First-principles data

* MgO [Fm-3m], interstitial H, charge -1, no free-carrier scattering, 1e20 defects/cm³, 300 K, relaxation-time approximation: r2SCAN + T-matrix and Boltzmann transport (remark: this method missed its lab check on dopants that give free carriers; the defect's scattering is probably a little low) 50% accumulation frequency of the lattice thermal conductivity 6.1 THz, phonon mean-free-path threshold below which 50% of heat conduction occurs 30 nm
* polar orthorhombic (Pca21) ZrO2 with Ga on 12.5% of the cation sites and F on 6.25% of the anion sites, stress-free, one quasi-random Zr28Ga4O60F4 cell: DFT-HSE06 mean static dielectric constant at fixed strain 31.8, clamped static relative permittivity along a (long axis) 23.2, clamped static relative permittivity along b 27.3, static dielectric constant along the polar c axis at fixed strain 44.7
* reduced-density amorphous InGaZnO<sub>4</sub> (ρ = 5.53 g cm⁻³), O atom (neighbours Zn at 2.00 Å (which has 4 O), Zn at 2.00 Å (4 O), Zn at 2.06 Å (4 O), Zn at 2.15 Å (4 O), Zn at 2.31 Å (4 O)), defect-free, melt-quenched sample 4, broadened by 1 eV, energy scale aligned to the experimental peak of ZnO: LAK with a full core hole on r2SCAN geometries (remark: such values missed their lab check; a learned potential made the glass) E<sub>onset</sub> (O K-edge, σ = 0.25 Mb) 532.14 eV, O K-edge absorption centroid position in the 528–548 eV window 538.27 eV, photon energy of the 1st of 3 absorption maxima at the oxygen K edge 534.0 eV, photon energy of O K-edge absorption peak 2 of 3 536.3 eV, position of the 3rd of 3 oxygen K-edge X-ray absorption peaks 538.5 eV
* otherwise H-covered Ge(110), band of the antisymmetric Si-H stretch of SiH3 bonded to Ge (one mode per cell) at the reacting site before the step SiH3* → SiH* + H2(g) (at two bonded surface atoms (Ge-SiH3 and Ge-H)), 1.4 nm² cell: rev-vdW-DF2 (remark: not checked against measurements) per-cell infrared absorption intensity for light polarized normal to the surface 0.0 km/mol
* sinoite (Si<sub>2</sub>N<sub>2</sub>O), fluorine replacing oxygen neighboring a missing silicon atom, charge -1, spin 1, about C1 symmetry, nucleus: F with 1 Si at 1.58 Å, part of the defect, 3.01 Å from the atom with the most spin: DD-PBE0 on HSE06 geometries isotropic ¹⁹F hyperfine coupling constant -5.09 MHz, anisotropic ¹⁹F hyperfine constant b (A∥ = a + 2b) 2.21 MHz, Voronoi spin population of the atom 0.001 electrons
* bare β-Ga2O3(010): r2SCAN+rVV10 (remark: the surface is metastable, as it has a lower form; a thin slab's edges, which may be those of its other face) E<sub>VBM</sub> vs. vacuum level -6.42 eV, E<sub>CBM</sub> − E<sub>vac</sub> -4.49 eV
* SF<sub>6</sub>/hydroxylated m-HfO<sub>2</sub>(-111), OH density 2.3 nm⁻² terminal and 2.3 nm⁻² bridging, 0.76 intact molecules per nm²: HSE06-D3//r2SCAN+rVV10 (remark: not checked against measurements) binding energy to the surface (negative if bound) -0.40 eV
* oxygen vacancy near the a-Al<sub>2</sub>O<sub>3</sub>/a-SiO<sub>2</sub> interface, 0.5 Å from interface 2 in a-Al<sub>2</sub>O<sub>3</sub>, coordinated by 3 Al: DFT-HSE06 (remark: one site in one model) net spin moment, q = +1 1 μB, d(Al–Al), shortest across the vacancy in the +1 charge state 2.97 angstrom, largest atomic Hirshfeld spin population, on Al, charge state +1 0.53 μB
* gaseous AgCl, name: silver monochloride: binary-encounter-Bethe (BEB) theory on Hartree-Fock orbitals with an ωB97M-V threshold (remark: not checked against measurements; Hartree-Fock's electronic state may differ from DFT's) total electron-impact ionization cross section at 10 eV 0.0144 Å², total electron-impact ionization cross section at 12 eV 0.791 Å², total electron-impact ionization cross section at 15 eV 1.98 Å², total electron-impact ionization cross section at 20 eV 4.01 Å², total electron-impact ionization cross section at 30 eV 6.55 Å², total electron-impact ionization cross section at 50 eV 8.49 Å²
* gas-phase reaction SiF3(NCO) → SiF3 + NCO: ωB97M-V//PBE0-D3(BJ) (remark: not checked against measurements) DH_298 (bond dissociation enthalpy) 535.8 kJ mol⁻¹, reaction free energy at 298 K and 1 bar 489 kJ mol⁻¹, reaction free energy at 500 K and 1 bar 456 kJ mol⁻¹, reaction free energy at 700 K and 1 bar 422 kJ mol⁻¹
* SiHF<sub>2</sub>/TaSi<sub>2</sub>(10-12) (Si-terminated): RPBE//rev-vdW-DF2 (remark: the same calculation in rev-vdW-DF2 missed its lab check) formation energy E<sub>f</sub> with respect to gaseous HF, SiH<sub>4</sub> and H<sub>2</sub> -2.31 eV
* Cr<sub>5</sub>B<sub>3</sub> [#140], r²SCAN geometry: r2SCAN + Boltzmann transport with a constant mean free path (remark: this method missed its lab check) low-field Hall coefficient R<sub>0</sub> for H ∥ a at T = 295 K -0.994 ×10⁻¹⁰ m³/C, weak-field ordinary Hall constant at 295 K for a c-axis field (positive if hole-like) -2.19 ×10⁻¹⁰ m³/C, direction-averaged ordinary low-field Hall coefficient R<sub>H</sub> at 295 K (negative for electrons) -1.39 ×10⁻¹⁰ m³/C
* Ir growth on Ir(111) by thermal ALD, half-cycle A: IrCl(CO)<sub>3</sub>, half-cycle B: B<sub>2</sub>H<sub>6</sub>, doses: 10 Pa for 2 s then 100 Pa for 10 s, with 5 s purges: a mean-field microkinetic model on RPBE//rev-vdW-DF2 (worse than guessing on published processes) (remark: this model missed its lab check; the model has no sink for the precursor's carbon, so any that stays limits growth; saturation is unsure, as dense layers rebuild the surface; no growth of Ir, with solid B favoured; that may be false, as this functional puts deposition too far uphill) net growth per cycle of iridium at a deposition temperature of 100 °C 0.00 atoms/nm²
* HfMoGe [#62], r2SCAN-relaxed structure, b < a < c: DFT-PBEsol (ρ₀λ)_a, constant mean free path 19.9 ×10⁻¹⁶ Ω m², ρ₀λ product along b (constant mean free path approximation) 25.5 ×10⁻¹⁶ Ω m², c-axis ρ₀λ figure of merit in the constant-mean-free-path approximation 20.1 ×10⁻¹⁶ Ω m², ρλ product (constant mean free path, from the direction-averaged conductivity) 21.5 ×10⁻¹⁶ Ω m²
* unsupported (001) nanosheet comprising 4 cationic layers of orthorhombic Pca21-Hf<sub>0.5</sub>Zr<sub>0.5</sub>O<sub>2</sub>, 2 H<sub>2</sub>O adsorbed per side and 1 H⁺ moved to the negative side from the positive side for every 26 Å², alternately stacked Hf and Zr planes, polar direction parallel to c: HSE06 on r2SCAN+rVV10 geometries (remark: this method missed its lab check; sensitive to the arrangement of H; the k-mesh can miss a band edge) ionization energy from the bulk VBM at the positive polar surface 6.84 eV, IE from the bulk valence band edge (P⁻ face) 6.34 eV
* ring-C6 adsorbed on Al-terminated θ-CuAl2(001), ring-C6: a ring of bare carbon atoms: rev-vdW-DF2 (remark: the surface itself rearranges) minimum adsorbate–surface C–Al distance 1.98 angstrom, minimum adsorbate–surface C–Cu distance 2.19 angstrom, longest carbon-carbon bond length in the adsorbate 1.47 angstrom